Computed values

Q: What does r2SCAN+rVV10 give for Pb4O2SBr2 (010) [C2/m, no. 12] (t_film = 8.1 Å)?
A: The conduction band minimum below the vacuum level is 2.94 eV.